Calculated properties

Compound & Space group & Case & Functional & Remark & Result \\
\hline
As vacancy close to the interface between Al$_2$O$_3$ and the As-terminated In$_{0.5}$Ga$_{0.5}$As(001) surface & - & 6.8 Å into the In$_{0.5}$Ga$_{0.5}$As from interface 1, the upper As-terminated (001) face of In$_{0.5}$Ga$_{0.5}$As against Al$_2$O$_3$, site bonded to 2 Ga + 2 In & DFT-r2SCAN & one site in one model; shallow levels aren't counted & charge state stable throughout the band gap of In$_{0.5}$Ga$_{0.5}$As 1 e \\
R3m phase of InGaZnO$_4$ with yttrium impurities occupying 6.25% of the zinc lattice sites (7.7×10²⁰ per cm³) & - & layered Ga/Zn ordering, periodically repeated neutral impurities, r2SCAN lattice of the pure host crystal, spin-orbit coupling not included & LAK on r²SCAN geometries & the same calculation in HSE06 missed its lab check & absorption-edge blueshift of the pristine host in the rigid-band approximation (RBA) at equivalent electron doping 0.979 eV; optical effective mass of the undoped host in the rigid-band approximation at the same electron concentration 0.394 mₑ; unscreened plasmon energy of the undoped host at matched electron density in the rigid-band approximation (RBA) 1.64 eV \\
α-cristobalite SiO2(101) with 4.9 single silanols per nm² & - & reaction O-BMe2* + O3 → O-BMe(OOOMe)* (oxidant's insertion; following O-H* + BMe3 → O-BMe2* + CH4; the grafted B is bonded to one O of the surface), 1.63 nm² cell & HSE06-D3(BJ)//r²SCAN+rVV10 & not checked against measurements; other bonds change too & reaction energy ΔE, separated reactants → product -3.22 eV \\
alpha-Al2O3 & R-3c & Hf on Al's site next to Zn on Al's site, in its lowest form at each charge & DFT-HSE06 & the supercell may bias an open shell's anisotropy; not checked against measurements & change in formation energy per unit tensile biaxial strain in the (001) plane for charge state +1 with the Fermi level at the valence band maximum -323 meV/%; dE_f/dε for uniaxial stress ∥ [100] (ε > 0 in tension, q = +1, E$_F$ = E$_{VBM}$, min. over orientations) -134 meV/%; maximum strain derivative of the defect formation energy over orientations, uniaxial tension along [100], charge state +1, Fermi level at the VBM -83 meV/% \\
rhenium (Re) & P6$_3$/mmc & F bound to a monovacancy & RPBE on rescaled r²SCAN geometries & not checked against measurements & common logarithm of the vacancy content per matrix atom that puts half of the F in F–vacancy complexes at 100 °C -49.1; common logarithm of the vacancy content per matrix atom that puts half of the F in F–vacancy complexes at 400 °C -27.5; common logarithm of the vacancy content per matrix atom that puts half of the F in F–vacancy complexes at 800 °C -17.4 \\
cubic boron arsenide & - & substitutional vanadium on the B site, total spin moment of 2 μB in the 0 charge state and 3 μB in the -1 charge state, with a metastable structure in the -1 charge state & DFT-HSE06 & such values missed their lab check & 0 K emission peak width (FWHM) for capture of a VBM hole by the -1 charge state 0.14 eV \\
β-silicon nitride & P6$_3$/m & substitutional Pd on the Si site, charge +1, spin 1/2, about Cs symmetry, nucleus: N with 2 Si at 1.75 Å and 1 Pd at 1.98 Å, 1.98 Å from the atom with the most spin & DFT-HSE06 & - & ¹⁴N isotropic hyperfine coupling constant 2.51 MHz; nitrogen-14 anisotropic hyperfine parameter (A∥ − a)/2 8.60 MHz; ¹⁴N nuclear quadrupole coupling constant 4.09 MHz; asymmetry parameter η 0.78; Voronoi spin population of the atom 0.132 electrons; s contribution to the site's PAW-sphere spin magnetisation 0.003 electrons \\
luzonite Ga3AlAs4 & P-43m & interstitial Cr, an ordered alloy & DFT-r2SCAN & - & Q$_{Bader}$(Cr), q = +1 0.77 e \\
clean m-HfO$_2$($\bar{1}$11) & - & C atom (bonded to 3 H and Pt, and to Hf of the surface) of intact adsorbed Pt(MeCp)Me3, surface concentration Γ = 0.76 nm⁻² & HSE06 ΔSCF on r²SCAN+rVV10 geometries & its lab check passed, but had no case like this & C 1s binding energy (referenced to the vacuum level of the adsorbate-free surface, calibrated to one measured line) 289.48 eV \\
wurtzite-structure GaN containing 25 at.% magnesium and 25 at.% tin relative to total cations & - & 0 GPa, one Ga$_{24}$Mg$_{12}$Sn$_{12}$N$_{48}$ quasirandom supercell, lowest of the unconstrained ferroelectric switching paths found, 48 formula units & DFT-r2SCAN & not checked against measurements & transition-state energy for polarization switching, relative to the initial polar state 87.7 meV per formula unit \\
Co replacing Al at the Σ = 3 (112)[1$\bar{1}$0] symmetrical tilt grain boundary in Cu3Au-type Al$_3$Sc & - & number of solute atoms per unit GB area = 0.61 nm⁻² & r²SCAN + Landauer transport & this method missed its lab check on pure metals' clean boundaries; what a magnetic solute adds depends strongly on the functional; the functionals differ on the solute's moment; may not be converged & additional specific resistance due to the solute 0.14 fΩ m²; Sharvin-corrected specific resistance 1.91 fΩ m²; 1 − T̄ (T̄ = mean electron transmission probability) 51.8 %; areal Landauer conductance 0.2709 ×10¹⁵ S/m² \\
HZO (HfZrO$_4$) & Pc & substitutional Ta on the Hf site neighboring substitutional Y on the Zr site, polar orthorhombic phase, Hf and Zr in alternate (001) planes, charge +1, spin 1/2, about C1 symmetry, nucleus: Zr with 7 O at 1.98 to 2.32 Å, 3.1 Å from the atom with the most spin & PBEsol on HSE06 geometries & a lower, rearranged state exists; the isotropic part lacks core polarization & axial hyperfine parameter b of ⁹¹Zr (defined by A∥ = a + 2b) -0.51 MHz \\
surface reaction NiCl$_2$(ads) + Al(ads) → AlCl(ads) + NiCl(ads) on Ni(111) & - & - & harmonic transition-state theory on optB88-vdW//rev-vdW-DF2 & the same calculation in rev-vdW-DF2 missed its lab check on barriers; the saddle is only one stage's, and another may be higher; a lower minimum lies just before the saddle; DFT didn't follow the whole path & log10 of the forward rate constant in s⁻¹ at 200 °C, per site at unit coverages 13.0; log10 of the forward rate constant in s⁻¹ at 300 °C, per site at unit coverages 13.1; log10 of the forward rate constant in s⁻¹ at 400 °C, per site at unit coverages 13.1 \\
amorphous ternary oxide containing indium and gallium in a mole ratio of 3 to 1 & - & O atom (bonded to 3 In; 2.44 Å from the defect) at interstitial H (charge +1; as a hydroxyl; nearest metals Ga at 2.4 Å, In at 2.6 Å, In at 2.7 Å, In at 3.4 Å and In at 3.6 Å) & LAK on r²SCAN geometries & such values missed their lab check; a learned potential made the glass & ¹⁷O NMR quadrupolar coupling parameter C_Q 4.10 MHz \\
thermal ALD of Mo5Si3 on Si-terminated Mo5Si3(110) from Mo(C6H6)2, then SiH3CH3 & - & doses: 10 Pa for 2 s then 100 Pa for 10 s, with 5 s purges & a mean-field microkinetic model on rev-vdW-DF2 (worse than guessing on published processes) & this model missed its lab check; the model has no sink for the precursor's carbon, so any that stays limits growth; no growth of Mo5Si3, with solid C favoured; that may be false, as this functional puts deposition too far uphill & net Mo growth per cycle at 300 °C 0.00 atoms/nm²; net Si growth per cycle at 300 °C 0.00 atoms/nm²; net Mo growth per cycle at 400 °C 0.0064 atoms/nm²; net Si growth per cycle at 400 °C 0.013 atoms/nm² \\
4H-silicon carbide & - & substitutional vanadium on the Si site neighboring H in an interstitial position, at the k site of Si, total magnetic moment 1 μ_B for q = +1 and 2 μ_B for q = 0 & DD-r²SCAN & such barriers missed their lab check, and real ones can be far lower & Marcus electron-capture barrier, q = +1 1.36 eV; Marcus barrier for valence-band hole capture by the 0 charge state 0.33 eV \\
gaseous InCl2(NEtMe) & - & name: dichloro(ethylmethylamido)indium & binary-encounter-Bethe (BEB) theory on G0W0 levels//ωB97X-D3(BJ) & not checked against measurements & electron collisional ionisation rate coefficient in a Maxwellian plasma with kT_e = 2 eV 5.2e-16 m³/s; electron collisional ionisation rate coefficient in a Maxwellian plasma with kT_e = 3 eV 4.4e-15 m³/s; electron collisional ionisation rate coefficient in a Maxwellian plasma with kT_e = 5 eV 2.9e-14 m³/s; electron collisional ionisation rate coefficient in a Maxwellian plasma with kT_e = 10 eV 1.5e-13 m³/s \\
silicon (Si) & - & substitutional Au impurity neighboring vanadium in an interstitial position, charge -1, spin 3/2, about C3v symmetry, nucleus: Si with 4 Si at 2.36 to 2.43 Å and 1 V at 2.72 Å, 2.72 Å from the atom with the most spin, mean of 3 alike & DD-PBE0 on HSE06 geometries & sensitive to the k-mesh & Voronoi spin population of the atom 0.085 electrons \\
the reaction Si2H6* → SiH3SiH2* + H* on Ni/Si-terminated NiSi(111) precovered with 1.9 (EtCp) per nm² & - & 1.54 nm² cell & r²SCAN+rVV10//rev-vdW-DF2 & not checked against measurements & ΔE$_r$ (each adsorbed species calculated separately) -1.48 eV \\
In on P's site near the interface of pseudomorphic In0.5Ga0.5As on InP(001) & - & 2.1 Å into the InP from interface 1, at a site bonded to 4 In & DFT-HSE06 & one site in one model & total spin moment in charge state +1 1 μ_B; shortest bond length of the In atom, to In, charge state +1 2.702 angstrom; atomic charge of In in the intrinsic atomic orbital basis, charge state +1 -0.04 e; max. Hirshfeld spin per atom (In, q = +1) 0.27 μ_B \\
tungsten carbide (WC) & P$\bar{6}$m2 & vacancy-mediated Os diffusion, W-site species + V_W pair, chemical-potential range cut off by elemental precipitation or spontaneous vacancies, stability against other compounds not imposed & DFT-r2SCAN & this method missed its lab check; diffusion in real samples may be far faster & E$_a$ for diffusion, equilibrium c$_v$, W-rich 10.48 eV; E$_a$ for diffusion, equilibrium c$_v$, C-rich 10.02 eV \\
Hf(HCl)Cp2(NH)Cl adsorbed on Hf/N-terminated HfN(100) & - & - & r²SCAN+rVV10//rev-vdW-DF2 & the same calculation in rev-vdW-DF2 missed its lab check; an adsorbate's ring lies on the surface, and has nearly left its metal & formation energy referenced to solid Hf and gas-phase CH$_4$, HCl, NH$_3$ and H$_2$ 4.89 eV \\
initially bare Cu(110), then modified (added Br: 2.8 per nm²) & - & recoil ejection of Br from the surface, kick along the outward normal to the Br atom, which has 2 Br-Cu bonds to the surface and is outermost, 0.72 nm² cell at 0 K & r²SCAN molecular dynamics & this method missed its lab check on differences between elements' cohesive energies & recoil ejection threshold 3.78 eV; recoil threshold energy normalised by the frozen-atom removal energy 1.10 \\
intermediate of the gas-phase ligand exchange NiH(tmeda)Cl + BH3 → NiH2(tmeda) + BH2Cl & - & triplet, with both the old and the new bonds; tmeda: tetramethylethylenediamine & ωB97X-D3(BJ) & - & distance between the B and Cl atoms that become bonded in the reaction 1.98 angstrom; MBO of the B–Cl bond that forms in the reaction 0.72 \\